Simulation summary

Formula, Symmetry, Case, Theory, Remark, Result
am-InGaZnO4, -, "O atom (bonded to 1 In and 3 Zn; 3.71 Å from the defect) at interstitial H (charge +1; as a hydroxyl; nearest metals Ga at 2.3 Å, Ga at 2.4 Å, Zn at 2.6 Å, Zn at 2.6 Å and Ga at 2.9 Å)", r²SCAN, such values missed their lab check; a learned potential made the glass, ¹⁷O quadrupole coupling constant (C_Q) 2.72 MHz; quadrupole asymmetry parameter η 0.27
amorphous In-Ga-Zn oxide (In:Ga:Zn = 2:1:1), -, "Zn atom (bonded to 5 O; to 4 O without the defect; 3.60 Å from the defect) at an O vacancy holding one H (charge -1; as H on metal; the missing O was bonded to 3 In and 1 Zn; nearest metals In at 2.0 Å, In at 2.1 Å, Zn at 2.3 Å, In at 2.5 Å and Zn at 3.3 Å)", r²SCAN, "such values missed their lab check; a learned potential made the glass; it may ionize in a larger cell; metals trap two of the electrons, and in HSE06 such forms are almost never as stable as charge +1; includes a lasting rearrangement of the glass", QCC C_Q for Zn-67 20.7 MHz; quadrupole asymmetry parameter η 0.64
dissociation of SiH2I2* into SiH2I* and I* on the Si-terminated TiSi(210) surface (lattice parameters b < c < a), -, -, harmonic transition-state theory on r2SCAN+rVV10//rev-vdW-DF2, "the same calculation in rev-vdW-DF2 missed its lab check on barriers; it probably has a faster way to split; no saddle, as the path falls straight to the products", "log10 of the rate constant of the forward reaction in s⁻¹ at 200 °C 11.3; log10 of the rate constant of the forward reaction in s⁻¹ at 300 °C 11.6; log10 of the rate constant of the forward reaction in s⁻¹ at 400 °C 11.8; common logarithm of the rate constant of the back reaction in s⁻¹ per site, at 300 °C and unit coverages 8.6; log₁₀ of the surface reaction probability per collision from the gas phase at 300 °C 0.0"
the gas-phase silylation TiBr4 + SiH2Cl2 → Ti(SiHCl2)Br3 + HBr, -, -, ωB97X-D3(BJ), -, "length of the reacting Ti–Br bond in the first reactant 2.30 Å; Mayer's bond order for the reacting titanium-bromine bond in the first-listed reactant 1.24; Hirshfeld atomic charge on titanium in reactant 1 0.30 e; H–Si bond length (reacting bond, second reactant) 1.47 Å; Mayer bond order in reactant 2 of the H–Si bond involved in the reaction 0.94"
"bare CoSi2(111), ending in a Si-Co-Si trilayer", -, "Si atom (bonded to 4 O, and to Co of the surface) of intact adsorbed Si(OEt)4, coverage 0.91 per nm²", PBEsol ΔSCF on r2SCAN+rVV10 geometries, not checked against measurements, "core-level Si 2p3/2 binding-energy shift (relative to Si bonded to 4 O in gaseous Si(OEt)4, after adding the adsorbate-free surface's work function) 0.06 eV"
amorphous HfO2 surface with an OH density of 6.7 nm⁻², -, "reaction O-H* + HfI4 → O-HfI3* + HI at a full inhibitor layer of butanethiol (bound by BuSH + OH* → C4H9S* + H2O; 3.3 per nm²), 1.19 nm² cell", optB88-vdW//r2SCAN+rVV10, not checked against measurements; one patch of a glass that a learned potential made, "transition-state energy relative to the separated reactants 0.13 eV; reaction barrier from the adsorbed state 1.38 eV; TS energy on the inhibited surface relative to that on the uninhibited surface, each at its best site 2.10 eV; reaction energy before product desorption, relative to the separated reactants -0.09 eV; reaction energy to the fully separated products, referenced to the separated reactants 0.13 eV"
BF3 on Rh(211), -, -, rev-vdW-DF2, -, d_max(F-B) within the adsorbate 1.33 Å
organosilicate glass (SiCOH) with one methyl group to each Si (modelled as Si22C22O33H66), -, "reaction Si-O + H2 → Si-H + H-O of one molecule with one Si-O bond, at one 1.63 Å bond picked as typical, with the attacked Si bonded to 3 O and 1 C, and the leaving O to 2 Si at an angle of 148° to the bond, at the transition state", r2SCAN+rVV10, the glass is a bond-switching model, Bader charge on the attacked Si atom 3.07 e; Bader charge of the leaving oxygen -1.53 e; q_Bader(attacking H of the molecule) -0.62 e; QTAIM charge of the transferred H atom 0.56 e
amorphous phase of In-Ga-Zn-O with 3:1:1 cation stoichiometry, -, "O atom (bonded to 1 In and 3 Zn; 3.84 Å from the defect) at interstitial H (charge -1; as a hydroxyl; nearest metals Zn at 2.3 Å, Zn at 2.5 Å, In at 2.5 Å, In at 2.8 Å and Ga at 3.0 Å)", LAK on r2SCAN geometries, "such values missed their lab check; a learned potential made the glass; metals trap two of the electrons, and in HSE06 such forms are almost never as stable as charge +1; includes a lasting rearrangement of the glass", ¹⁷O quadrupole coupling constant (C_Q) 3.08 MHz
amorphous phase of In-Ga-Zn-O with 1:3:2 cation stoichiometry, -, "O atom (bonded to 3 Ga; 2.40 Å from the defect) at an O vacancy holding one H (charge +1; as H on metal; the missing O was bonded to 2 In and 1 Ga; nearest metals Ga at 1.8 Å, In at 2.1 Å, In at 2.2 Å, Ga at 3.1 Å and Ga at 3.2 Å)", LAK on r2SCAN geometries, such values missed their lab check; a learned potential made the glass, ¹⁷O quadrupole coupling constant (C_Q) 3.96 MHz
rutile-structured SnO2(110) after surface fluorination to 9.3 F/nm², -, "reaction SnCl* + F* + SiCl4(g) → SnCl2* + SiFCl3(g) at a top Sn atom (originally bonded to 5 O and 1 F), 1.29 nm² cell", ωB97M-V//r2SCAN+rVV10, not checked against measurements; a state may be metastable; sensitive to the slab's thickness, reaction energy of ligand uptake 2.05 eV
P21/c Hf0.5Zr0.5O2 with 6.25% of the cations replaced by Ce, -, "clamped to the polar phase's (001) plane at +1% biaxial strain, in its own lowest orientation, one quasi-random Hf15Zr15Ce2O64 cell", r2SCAN+rVV10, -, monoclinic angle β 98.8 deg; cell volume divided by the number of cation sites 35.27 Å³; mean biaxial stress (tension positive) 3.2 GPa
GeSi3, P-4m2, "Na on Si's site, an ordered alloy, on the 2g site with 2 Si + 2 Ge neighbours at a mean 2.38 Å", HSE06, a charge may not be stable; this method missed its lab check, lowest stable charge state -2 e
vacant Si site near the boundary between Si3N4 and a Si(001) substrate, -, "1.1 Å into the Si from interface 2, at a site bonded to 2 N + 2 Si", HSE06, one site in one model; includes a wider rearrangement of the stack; this method missed its lab check; includes rebonding, configuration coordinate displacement ΔQ for the +2/-1 transition 15.5 amu^½ Å
the reaction CHOH* → HCO* + H* on Ru(10-11), -, -, r2SCAN+rVV10//rev-vdW-DF2, not checked against measurements, "surface reaction energy ΔE, each adsorbate in its own cell -1.11 eV"
the reaction IrH(CO)3* → IrH(CO)2* + CO* on Ir(111), -, -, harmonic transition-state theory on RPBE//rev-vdW-DF2, -, "log10 of the rate constant of the forward reaction in s⁻¹ at 200 °C 12.8; log10 of the rate constant of the forward reaction in s⁻¹ at 300 °C 12.8; log10 of the rate constant of the forward reaction in s⁻¹ at 400 °C 12.8; common logarithm of the rate constant of the back reaction in s⁻¹ per site, at 300 °C and unit coverages 7.4"
amorphous In-Ga-Zn oxide (In:Ga:Zn = 3:1:2), -, "In atom (bonded to 5 O; 2.92 Å from the defect) at an O vacancy (charge 0; the missing O was bonded to 3 In and 1 Zn; nearest metals Zn at 1.6 Å, In at 1.9 Å, In at 2.5 Å, In at 2.9 Å and In at 3.1 Å)", HSE06 on r2SCAN geometries, "such values missed their lab check, which had only other elements; a learned potential made the glass; it may ionize in a larger cell", ¹¹⁵In NMR quadrupolar coupling parameter C_Q 294 MHz
"single Mo atom on Se-deficient freestanding monolayer 1T-PtSe2, one Se atom removed from the top surface", -, where it lands from above, r2SCAN+rVV10, this method missed its lab check, out-of-plane position relative to the sheet center plane 1.19 Å
Al(CH3CH(CH2)CH3)2Br* dissociation to Al(CH3CH(CH2)CH3)Br* + CH3CH(CH2)CH3* on the Al/Sc termination of Al3Sc(111), -, -, r2SCAN+rVV10//rev-vdW-DF2, this method puts whole depositions too far uphill, "surface reaction energy ΔE, each adsorbate in its own cell -0.12 eV"
one Pb atom on free-standing graphene with a trivacancy, -, -, r2SCAN+rVV10, not checked against measurements; leaving the opening costs more, trans-sheet penetration energy barrier measured from the as-landed position 1.50 eV
"bare silicon (001) wafer surface, 2×1 reconstructed", -, "neutral In atom on Si's site, 2.36 nm² cell", r2SCAN+rVV10, this method missed its lab check; includes a rearrangement of the surface; may include the trapping of the dopant's carrier, "E_seg(9→4), site below a dimer row, negative = favourable -0.94 eV"
amorphous Ga-Zn oxide (Ga:Zn = 2:1), -, "O atom (bonded to 1 Ga and 2 Zn; 3.08 Å from the defect) at an O vacancy (charge +2; the missing O was bonded to 2 Ga and 1 Zn; nearest metals Zn at 2.6 Å, Ga at 2.9 Å, Ga at 3.0 Å, Ga at 3.1 Å and Ga at 3.2 Å)", r²SCAN, "not checked against measurements; a learned potential made the glass; without the cell's charged background, about 0.2 eV higher per unit of positive charge; with the core hole its sign may differ", initial-state O 1s binding energy relative to the average for oxygen in the defect-free film -0.25 eV; initial-state chemical shift of the O 1s XPS binding energy from the same atom's defect-free value 0.20 eV
"SiHI2 adsorbate on PtSi(011) with Si termination, indexed with axes b < a < c", -, -, rev-vdW-DF2, this method missed its lab check, "reaction energy to form it from the gases HI, SiH4 and H2 -2.64 eV"
a-SiO2 substrate with 4.1 Si-CH3 sites per square nanometre, -, "reaction SiMe3(NMe2) → SiMe3* + NMe2* (opening one of the surface's Si-O bonds; SiMe3(NMe2) = (dimethylamino)trimethylsilane), 1.45 nm² cell", rev-vdW-DF2//r2SCAN+rVV10, r2SCAN+rVV10 missed its lab check on barriers; a higher saddle may lie on the way; an unconfirmed saddle; may include the release of crowding strain; one patch of a glass that a learned potential made; the slab may have a lower form, reaction barrier from the adsorbed state 1.51 eV; transition-state energy relative to the separated reactants 0.93 eV
BN, F-43m, "v(N) center, charge +2, spin 1/2, about Td symmetry, nucleus: B with 3 N at 1.49 Å, with the most spin, mean of 4 alike", HSE06, in a test radical the isotropic part was over 25% off the all-electron value, isotropic hyperfine parameter a for ¹¹B 11.6 MHz; ¹¹B anisotropic hyperfine constant b (A∥ = a + 2b) 9.68 MHz
neutral C atom interacting with a neutral La atom in vacuum, -, lowest electronic state found, scalar-relativistic r2SCAN, -, highest occupied orbital eigenvalue εH at 1.6 Å -3.45 eV
AlN, -, "Ga(Al)-v(N) associate, in its lowest form at each charge", DD-r2SCAN, not checked against measurements, "lowest principal value of the defect elastic dipole, q = +1, Fermi energy at the valence-band maximum (expansion positive) -4.1 eV; second-largest principal value of the elastic dipole tensor Pij at q = +1 with the Fermi level at the valence band edge (positive sign for expansion) -2.0 eV; maximum principal elastic dipole, charge +1, EF − E_VBM = 0 (positive for expansion) 7.7 eV"
amorphous indium-gallium oxide (1:1 In:Ga), -, "In atom (bonded to 5 O; 2.11 Å from the defect) at an O vacancy (charge +2; the missing O was bonded to 2 In and 1 Ga; nearest metals In at 2.1 Å, In at 2.7 Å, Ga at 3.0 Å, Ga at 3.1 Å and Ga at 3.2 Å)", r²SCAN, "such values missed their lab check, which had only other elements; a learned potential made the glass; includes a lasting rearrangement of the glass", ¹¹⁵In NMR quadrupolar coupling parameter C_Q 280 MHz; quadrupole asymmetry parameter η 0.84
"neodymium-doped Hf0.5Zr0.5O2, antipolar orthorhombic phase (Pbca), 12.5% of cation sites doped, 3.12% of oxygen sites vacant as compensation", -, "stress-free, one quasi-random Hf14Zr14Nd4O62 cell", r2SCAN+rVV10, -, effective number of nearest neighbors of Nd 6.8; average first-shell bond length of Nd 2.365 Å; effective number of nearest neighbors of Hf 6.6; average first-shell bond length of Hf 2.127 Å; effective number of nearest neighbors of Zr 6.6; average first-shell bond length of Zr 2.145 Å
gaseous aluminium trifluoride (AlF3), -, "F atom (bonded to Al; one of 3 alike), isolated molecule", RPBE ΔSCF on r2SCAN+rVV10 geometries, "its lab check passed, but lacked some of these elements", "F 1s BE (vs. E_vac, one-point calibration to experiment) 692.97 eV; F 1s XPS chemical shift referenced to the F atom bonded to H in the free HF molecule -1.34 eV"
magnesium-doped wurtzite ZnO (41.7% of cation sites), -, "stress-free, one quasi-random Zn28Mg20O48 cell", HSE06, not checked against measurements, kt^2 12.3 %
bare molybdenum(110), -, "reaction C5H7N2* + H2 → IMe + H* at a full inhibitor layer of 1,3-dimethylimidazol-2-ylidene (bound by IMe → C5H7N2* + ½ H2; 2.6 per nm²), 1.54 nm² cell, gas at 10 Pa", transition-state theory on optB88-vdW//r2SCAN+rVV10, r2SCAN+rVV10 missed its lab check on layers' densities and losses; a lower path may exist; the loss may only thin the layer; the saddle may be that of another motion, "log10 of the site-normalised net rate (s⁻¹) at 150 °C, parallel reactions not considered -15.6; log10 of the site-normalised net rate (s⁻¹) at 250 °C, parallel reactions not considered -9.5; log10 of the site-normalised net rate (s⁻¹) at 350 °C, parallel reactions not considered -6.4; log10 of the site-normalised net rate (s⁻¹) at 450 °C, parallel reactions not considered -4.3"